Calculations on gaseous SnF4(CO) (name: carbonyltetrafluorotin) with ωB97M-V//ωB97X-D3(BJ) (remark: DFT may falsely share the charge between the ion's pieces) yield a change in the cation's energy on relaxing from the neutral's geometry (the cation is in loosely held pieces) of -1.97 eV.
Calculations on gaseous Ta(OEt)2 (name: diethoxotantalum) with ωB97M-V//ωB97X-D3(BJ) (remark: a ground state's spin is unsure; spin-contaminated) yield a change in the cation's energy on relaxing from the neutral's geometry of -0.41 eV.
Calculations on gaseous CuO2 (name: copper dioxide) with ωB97M-V//ωB97X-D3(BJ) (remark: a ground state's spin is unsure) yield a change in the cation's energy on relaxing from the neutral's geometry (the cation is rearranged) of -0.53 eV and a change in the anion's energy on relaxing from the neutral's geometry of 0.00 eV.
With ωB97M-V//ωB97X-D3(BJ), we obtain for gaseous SnH2(NMe3) (name: dihydrido(trimethylamine)tin) a change in the cation's energy on relaxing from the neutral's geometry of -0.50 eV.
Calculations on gaseous Rh(allyl)(CO)2 (name: (allyl)dicarbonylrhodium) with ωB97M-V//ωB97X-D3(BJ) yield a change in the cation's energy on relaxing from the neutral's geometry of -0.28 eV.
Calculations on gaseous Zn(CF3) (name: (trifluoromethyl)zinc) with ωB97M-V//ωB97X-D3(BJ) yield a change in the cation's energy on relaxing from the neutral's geometry of -0.32 eV and a change in the anion's energy on relaxing from the neutral's geometry of -0.22 eV.
Calculations on gaseous Ni(CO)3(NH3) (name: amminetricarbonylnickel) with ωB97M-V//ωB97X-D3(BJ) yield a change in the cation's energy on relaxing from the neutral's geometry of -0.66 eV.
Calculations on gaseous AlMe2(SH) (name: dimethyl(sulfanyl)aluminium) with ωB97M-V//ωB97X-D3(BJ) yield a change in the cation's energy on relaxing from the neutral's geometry of -0.57 eV.